Computed values

| crystal | symmetry | case | theory | work function [eV] |
|---|---|---|---|---|
| W6V5Ta(001) surface | #71 | 6.5 Å thick layer | DFT-HSE06 | 5.02 |
| Rh2Mg(10-10) surface | #194 | 13.2 Å thick layer | r²SCAN+rVV10 | 4.12 |